Simulation summary

* GaAs: B3PW91 computed band gap 1.5 eV; vs experiment: band gap = 1.42 eV (300 K, bulk)
* SiGeS4 (Pccm), superlattice with a 1 + 1 repeat: r2SCAN+rVV10 hole mass (harmonic mean over directions) 1.751 m_e
* FeCoPdNi (Pmmm): MACE-MPA-0 (machine-learned potential) volume 13 Å³/atom
* CdZnSeTe (P3m1): DFT (PBE) hole mass (harmonic mean over directions) 0.195 m_e
* Y2AlGaN4 (P3m1), superlattice with a 2 + 2 repeat: PET-MAD-S 1.6 (machine-learned potential) energy of formation -1.2 eV/atom
* Ta3Nb3As2P4 (Imm2), 1 + 1 superlattice: SevenNet-0 (machine-learned potential) bulk modulus 171 GPa
* CrSe2, sheet: rVV10 density of states within about 0.2 eV of the Fermi level 0.807 states/eV per atom, spin polarisation near the Fermi level 84.80 %, largest spin moment on one atom 2.353 μB
* TiPtSi (F-43m): DFT-LDA volume 16 Å³/atom
* Co2Zn2O2TeSe (P3m1), superlattice with a 2 + 2 repeat: DFT (PBEsol) density 6.156 g/cm³, mean distance to the nearest neighbour 2.083 Å, lattice constant a 3.498 Å, lattice constant c 24.81 Å, mean distance from Te to its 4 nearest neighbours 2.596 Å, mean distance from Se to its 4 nearest neighbours 2.369 Å
* PdPtGe2 (P2_1/c), superlattice with a 2 + 2 repeat: MACE-MPA-0 (machine-learned potential) energy of formation -0.5 eV/atom
* Na2TaNbO6 (Pmm2), superlattice with a 2 + 2 repeat: DFT (PBEsol) volume 12 Å³/atom
* Fe2CuPtNi4 (P2/m), superlattice with a 1 + 1 repeat: RPBE density of states within about 0.4 eV of the Fermi level 1.031 states/eV per atom, spin polarisation near the Fermi level -63.78 %, largest spin moment on one atom 2.937 μB